At the harmonic transition-state theory on rev-vdW-DF2 level, the reaction PtCl2(CO)2* → PtCl2(CO)* + CO* on Si-terminated PtSi(011) (axes b < a < c) precovered with 3.8 N(CH3)2 per nm² (1.58 nm² cell) (remark: this method missed its lab check on clean surfaces' barriers; any barrier to entering the layer is left out; DFT didn't follow the whole path; may be too fast, as any rise to the separated fragments isn't counted) shows a decadic logarithm of the reactive sticking coefficient at 300 °C in the absence of blocking by the layer of -0.5.
According to r2SCAN+rVV10, Pt adatom on free-standing single-layer 1H-MoS2 under 2% biaxial tensile strain, with one S vacancy in the top face and one in the bottom face as close as possible (at the transition state for passing through) (remark: the spin state depends on the k-mesh; the top is a crossing of two electronic states) has a local magnetic moment on the Pt atom from Hirshfeld partitioning of 0.00 μB and a total magnetic moment of 0.0 μB.
At the HSE06 on r2SCAN geometries level, a Zn atom (neighbours O at 1.94, 1.97, 1.98 and 2.00 Å; nearest metal Ga at 3.00 Å; 2.6 Å from the defect) at interstitial H (charge +1; as a hydroxyl; nearest metals Ga at 2.5 Å, Ga at 2.5 Å, Zn at 2.6 Å, In at 2.7 Å and In at 2.7 Å) in a-In–Ga–Zn–O with cation ratio In:Ga:Zn = 2:1:2 (remark: such values missed their lab check; a learned potential made the glass; includes a lasting rearrangement of the glass) shows a ⁶⁷Zn C_Q of 23.9 MHz and an EFG asymmetry parameter η of 0.22.
At the LAK on r2SCAN geometries level, a Ga atom (neighbours O at 1.83, 1.85 and 1.87 Å; nearest metal In at 3.09 Å; 1.83 Å from the defect) with the most spin in its sphere at an O vacancy (charge +1; the missing O was bonded to 2 In and 1 Ga; nearest metals Ga at 1.8 Å, In at 2.1 Å, In at 2.3 Å, In at 3.2 Å and Ga at 3.3 Å) in a-InGaO (In:Ga = 2:1) (remark: a learned potential made the glass; the structure isn't a minimum in HSE06; it may ionize in a larger cell; this form is never the stable one in HSE06) shows a s-channel spin population in the atom's projector augmented-wave sphere of 0.081 electrons, an atomic p spin population (PAW sphere) of 0.066 electrons and a l = 2 spin population in the atom's PAW augmentation sphere of 0.009 electrons.
According to rev-vdW-DF2, the conversion of surface-bound CO to surface C and surface O on rhodium (211) already carrying 9.4 CO per square nanometre (1.07 nm² cell) (remark: the barrier may be too high, as the path starts above the reactants' lowest state) has a stretched C-O bond length in the TS geometry (bond breaking) of 1.91 Å, an abs(ν_imag) at the TS, rigid slab of 487 cm⁻¹, a Bader charge on the adsorbate in the transition state (net) of -0.98 e and a ZPE correction to the forward barrier of -0.06 eV.
At the r2SCAN on HSE06 geometries level, F on O's site next to interstitial H in HfSiO4 (space group I41/amd) (charge -1, spin 1/2, about C1 symmetry, nucleus: Si with 4 O at 1.62 to 1.63 Å, 2.98 Å from the atom with the most spin) (remark: this charge is never the stable one) shows a spin density integrated over the atom's Voronoi cell of 0.003 electrons.
At the rev-vdW-DF2 level, an ordered monolayer of the aminosilane C10H16F9NSi (O-H* + R-SiMe2(NMe2) → O-SiMe2R* + HNMe2, R = 1H,1H,2H,2H-perfluorohexyl) on α-quartz SiO2(0001) with 9.7 geminal silanols per nm² (1.95 molecules per nm², 2 per cell) (remark: this kind of calculation missed its lab check; such changes were mostly too negative) shows a Φ_coated − Φ_uncoated (step in E_vac at zero band bending) of -0.06 eV.
According to ωB97X-D3(BJ), the prereaction complex for the ligand exchange PtF6(g) + TiCl4(g) → PtClF5(g) + TiCl3F(g) (triplet) has a r(Pt–F) of the scissile bond of 2.03 Å, a Mayer bond order of the reaction's scissile Pt–F bond of 0.37, a r(Ti–Cl) of the scissile bond of 2.42 Å, a Mayer bond order of the reaction's scissile Ti–Cl bond of 0.65, a distance between the Pt and Cl atoms that become bonded in the reaction of 3.90 Å and a Pt-Cl Mayer bond order (bond formed by the reaction) of 0.00.
According to rev-vdW-DF2//r2SCAN+rVV10, the reaction Ti* + 4 F* + 2 Ga(NMe2)3(g) → Ti vacancy + TiF2(NMe2)2(g) + 2 GaF(NMe2)2(g) at a top Ti atom (originally bonded to 4 O and 2 F) on fluorinated anatase TiO2(101), with 10.3 F per nm² (1.16 nm² cell) (remark: r2SCAN+rVV10 missed its lab check on which materials etch) has an overall reaction energy per atom removed of 3.17 eV.
According to HSE06 on r2SCAN geometries, an H atom (neighbours Ga at 1.57 Å (which has 3 O), Ga at 2.02 Å (4 O); nearest O at 2.36 and 2.63 Å) at an O vacancy holding one H (charge +1; as H on metal; the missing O was bonded to 1 In and 2 Ga; nearest metals Ga at 1.7 Å, Ga at 2.1 Å, In at 2.5 Å, Ga at 3.0 Å and Zn at 3.6 Å) in a-In–Ga–Zn–O with cation ratio In:Ga:Zn = 3:2:1 (remark: such values missed their lab check, which had only other elements; a learned potential made the glass) has a C_Q (e²qQ/h) of ²H of 0.089 MHz and an EFG asymmetry parameter η of 0.11.
At the HSE06 (partly with r2SCAN force constants) + T-matrix and Boltzmann transport level, V on In's site in wurtzite InN (space group P63mc) (charge +2, no free-carrier scattering, 1e20 defects/cm³) (remark: the same calculation in r2SCAN missed its lab check on dopants that give free carriers; the change in the bonds probably reaches beyond the atoms calculated; from a small supercell, whose images affect the defect strongly) shows a mean phonon-defect scattering rate at 0.5 THz (mass perturbation only) of 0.0054 ns⁻¹, a mean phonon-defect scattering rate at 1 THz (mass perturbation only) of 0.084 ns⁻¹, a mean phonon-defect scattering rate at 1.5 THz (mass perturbation only) of 0.41 ns⁻¹, a mean phonon-defect scattering rate at 2 THz (mass perturbation only) of 1.3 ns⁻¹, a mean phonon-defect scattering rate at 3 THz (mass perturbation only) of 12 ns⁻¹ and a mean phonon-defect scattering rate at 4 THz (mass perturbation only) of 33 ns⁻¹.
At the HSE level, O_i near the Al2O3/4H-SiC(0001) interface (5.0 Å into the 4H-SiC from interface 2, the C face, (000-1), of 4H-SiC against Al2O3, bonded to 1 C + 2 Si at charge +2, bonded to 3 Si at charge -2) (remark: one site in one model; involves a charge that breaks a bond of the interface's own; this method missed its lab check) shows a defect level (0/-1) above E_V of 4H-SiC of 2.54 eV, an E_CBM − ε(0/-1) in 4H-SiC of 0.60 eV, a thermodynamic transition level ε(0/-1) relative to the valence band maximum of amorphous Al2O3 of 5.09 eV, a trap depth below the conduction band of amorphous Al2O3, 0/-1 transition of 0.35 eV, a defect level (-1/-2) above E_V of 4H-SiC of 2.97 eV and an E_CBM − ε(-1/-2) in 4H-SiC of 0.17 eV.
At the r2SCAN on HSE06 geometries level, a defect pair of S replacing N and Ca replacing Al in wurtzite aluminum nitride (charge +1, spin 1/2, about Cs symmetry, nucleus: N with 3 Al at 1.89 to 1.97 Å and 1 Ca at 2.18 Å, with the most spin) shows an e²Qq/h (¹⁴N) of 4.13 MHz and a spin density integrated over the atom's Voronoi cell of 0.662 electrons.
According to HSE06 on r2SCAN geometries, an O atom (bonded to 1 In and 2 Ga at 1.82 to 2.14 Å) (the lower in coupling of 2 such) in a-InGaO (In:Ga = 1:5) (defect-free, quenched sample 4) (remark: such values missed their lab check; a learned potential made the glass) has a ¹⁷O C_Q of 4.67 MHz.
According to ωB97M-V//ωB97X-D3(BJ), the gas-phase dissociation SbMe2(NEt2)⁺ → SbMe(NEt2)⁺ + CH3 (remark: not checked against measurements) has a dissociation energy at 0 K of 1.62 eV.
At the B3LYP-D4/C-PCM with no outer waters level, [Cr(C2H5O7P2)(H2O)4](aq) (octahedral, quartet, ligand bound by 2 phosphoryl O, protonated at alcohol O and phosphoryl O; ligand, in any protonation state: 1-hydroxyethane-1,1-diphosphonate) shows a highest vibrational wavenumber in the harmonic approximation of 3804 cm⁻¹.
According to PBEsol ΔSCF on HSE06 geometries, an O atom (bonded to 2 Si at 1.61 to 1.63 Å with an angle of 148°; 2.1 Å from the defect's centre; at the Si0.75Ge0.25/SiO2 interface at the channel's lower face) at a Si dangling bond (backed by two Ge and one O) with added Cl (charge 0; 0.5 Å into the amorphous SiO2 from the Si0.75Ge0.25/SiO2 interface at the channel's lower face) in a stack of HfO2/SiO2 on strained Si0.75Ge0.25(001) with the in-plane lattice constant of Si (remark: atoms' shifts narrowly missed their lab check; one small model of the interface; the alloy is an ordered stand-in) has an O 1s binding energy shift with respect to the average peak position within the amorphous SiO2 on top of the channel without the defect of -1.07 eV, an initial-state part of the O 1s shift relative to the mean line inside the amorphous SiO2 on the channel's upper face without the defect of -0.08 eV and a final-state contribution to the O 1s core-level shift, referenced to the mean line in the defect-free amorphous SiO2 on the channel's upper face of -0.99 eV.
According to rev-vdW-DF2, CH3OH* dissociation to CH3O* and H* on the PhEt-covered Ru(10-15) surface (1.8 PhEt/nm²) (1.69 nm² cell, PhEt: ethylbenzene) (remark: this method missed its lab check on clean surfaces' barriers; the clean surface's cell may differ in width) has a TS energy shift, covered minus clean surface, gas-referenced of 0.31 eV.
According to HSEsol, a defect pair of Mg replacing Al and F replacing O in rhombohedral perovskite lanthanum aluminate (in its lowest form at each charge) (remark: rough, as the host's stress is far from linear; not checked against measurements) has a shift per unit pressure of the (+2/+1) defect level measured from the valence band edge, E_T − E_V of -9 meV/GPa and a pressure coefficient of the energy separation from the (+2/+1) level up to the CBM of -3 meV/GPa.
According to HSE06 + transition-state theory with r2SCAN prefactors, V_O in amorphous In-La-O (In:La = 5:1 at. ratio) (mean over sites) (remark: a learned potential made the glass; not checked against measurements) has a base-10 logarithm of the transition-state-theory rate (per second) for the lowest-barrier vacancy hop, q = +2, 400 °C of 9.9.
According to HSE06 on r2SCAN+rVV10 geometries, rock-salt GaN co-doped with 8.33 at.% Zn and 8.33 at.% Ge (cation basis) (stress-free, one quasi-random Ga40Zn4Ge4N48 cell) (remark: not checked against measurements) has a VBO vs. wurtzite phase, anion-site alignment of -0.07 eV and a conduction band minimum relative to that of the wurtzite phase, anion-aligned of -1.09 eV.
According to PBE0-D3(BJ)//ωB97X-D3(BJ), the gas-phase oxidative addition Rh(EtCp)(CO) + CH3OH → RhH(CH3O)(EtCp)(CO) (remark: the same calculation in ωB97M-V missed its lab check on activation energies) has a singlet TS enthalpy relative to isolated reactants (T = 298 K) of 1.8 kJ mol⁻¹.
At the r²SCAN level, Co replacing Al in ordered Ga0.25Al0.75P (space group P-43m, #215) (an ordered alloy) (remark: this charge state isn't settled) shows a QTAIM charge of the Co atom with the defect in the 0 charge state of 0.54 e.
At the HSE06 on r2SCAN geometries level, an O atom (bonded to 4 In; 3.68 Å from the defect) at an O vacancy holding one H (charge -1; as H on metal; the missing O was bonded to 3 In; nearest metals In at 1.8 Å, In at 2.1 Å, In at 2.4 Å, In at 3.4 Å and In at 3.6 Å) in amorphous In-Zn oxide (In:Zn = 5:1) (remark: such values missed their lab check; a learned potential made the glass; it may ionize in a larger cell; metals trap two of the electrons, and in HSE06 such forms are almost never as stable as charge +1) shows a ¹⁷O C_Q of 1.48 MHz.
According to RPBE ΔSCF on r2SCAN+rVV10 geometries, a Ti atom (bonded to 4 Br, and to 2 Si and 2 Ti of the surface) of intact adsorbed TiBr4 on bare C54-TiSi2(001) (coverage 0.64 per nm²) (remark: its lab check passed, but had no case like this; the thin slab distorts; the surface is metastable, as it has a lower form; partly dissociated, with a bond stretched by over 18%; its calibration, in a metal, may not carry over; less sure for a transition metal in a compound) has a Ti 2p3/2 core-level binding energy relative to E_F (calibrated against one experimental peak) of 454.32 eV.
According to DD-r2SCAN, a defect pair of a H interstitial defect and Mn replacing Ga in wurtzite gallium nitride (net spin 3 μB at charge +2 and 4 μB at charge +1) (remark: the pair isn't bound at some charges; the carrier changes its orbital on the way; from an extrapolated curve; such barriers missed their lab check, and real ones can be far lower) has a height of the crossing point above the initial-state minimum in the configuration coordinate diagram, electron capture at q = +2 of 2.35 eV.
According to PBEsol ΔSCF on r2SCAN+rVV10 geometries, an N atom (in C6H16HfN2; bonded to 2 C and Hf, and to Zr of the surface) of the adsorbed product of the step O-H* + O-Hf(NEtMe)3* → (O)2Hf(NEtMe)2* + HNEtMe (earlier: Hf(NEtMe)4 binds at O-H and loses NEtMe as HNEtMe) on surface-hydroxylated m-ZrO2(-111) (4.5 OH_br/nm²) (coverage 0.75 per nm²) (remark: not checked against measurements; the product may have lower forms) has a change in N 1s binding energy from its value for N bonded to 2 C and one Hf in tetrakis(ethylmethylamido)hafnium(IV) vapour of -0.29 eV.
At the r2SCAN molecular dynamics level, the recoil ejection of InCl from the surface of OH-terminated a-InGaZnO4, reconstructed, then dosed with HCl at 0.9 nm⁻² (kick along the outward normal to the group InCl as a whole, which has 5 In-O bonds to the surface and whose In lies 1.94 Å below the highest atom, 1.16 nm² cell at 0 K, one trajectory after a recoil of 10.08 eV, the departing fragment being the kicked atoms with any ligands that hung on them, less any that have broken away) (remark: may be off, as the trajectory didn't conserve energy well; a learned potential made the glass) shows a Δz(t = 176.8 fs) of the outgoing fragment of 3.50 Å, a Δz(t = 233.8 fs) of the outgoing fragment of 4.01 Å, a Δz(t = 285.92 fs) of the outgoing fragment of 4.50 Å and a Δz(t = 342.76 fs) of the outgoing fragment of 5.00 Å.
At the ωB97M-V/SMD//B3LYP-D4 level, acid hydrolysis of the Mo–O bond in the MoO3 cluster model MoO2(OH)-OMoO2OH by aqueous H3O⁺ (1 further explicit water, etchant at 1 mol/L, hydrolysis) (remark: this method missed its lab check; the change with temperature is unreliable; rough, as its top isn't a saddle; the metal has fewer neighbors than in many solids, so may react far more easily than its film; the metal may hold too few waters; with so few waters the barrier may be far off; ωB97M-V's barriers on metals are below measured ones; forms with a further bridge, which can be much lower, were left out) shows a maximum Gibbs energy rise from the reactants or any minimum to a later transition state at 80 °C of 63.9 kJ mol⁻¹, a log₁₀(k_TST/s⁻¹) per bond (80 °C, [etchant] = 1 M) of 3.4, a maximum Gibbs energy rise from the reactants or any minimum to a later transition state at 160 °C of 78.1 kJ mol⁻¹ and a log₁₀(k_TST/s⁻¹) per bond (160 °C, [etchant] = 1 M) of 3.5.
According to r2SCAN+rVV10, a freestanding 6-cation-layer (100) slab cleaved from bulk C2/m β-Ga2O3 (indexed on a 12.2 × 3.0 × 5.8 Å cell, 2×1 cell, with 5 H2O taken up on each face per 35 Å² cell) (remark: not checked against measurements; some molecules are loosely bound and turn easily; sensitive to the arrangement of H) has an absolute value of the vacuum-level discontinuity across the film of 0.06 eV and a Δ(E_vac − E_VBM) relative to the bare film (bulk VBM, mean of the two faces) of -1.60 eV.
According to HSE, vanadium replacing Nb in B-niobium pentoxide (space group C2/c, #15) (with the pure elements as reservoirs) (remark: a hybrid suits this metal reservoir poorly; not checked against measurements) has a ΔH_f (E_F = E_VBM + E_g/2) of 1.92 eV, a defect charge state q (E_F at midgap) of 0.00 e, an energy of formation for net charge +2 with the electron chemical potential at the VBM of -0.50 eV, an energy of formation for net charge 0 with the electron chemical potential at the VBM of 1.92 eV, an energy of formation for net charge -1 with the electron chemical potential at the VBM of 4.30 eV and an energy of formation for net charge -2 with the electron chemical potential at the VBM of 7.48 eV.
At the TASK level, an oxygen vacancy close to the interface between amorphous SiO2 and (-201) β-Ga2O3 (5.8 Å into the amorphous SiO2 from interface 2, at a site bonded to 2 Si) (remark: one site in one model; not converged with the cell's size; the same calculation in HSE06 missed its lab check) shows an effective correlation energy U (negative for negative-U behavior), charge state +1 of -2.23 eV.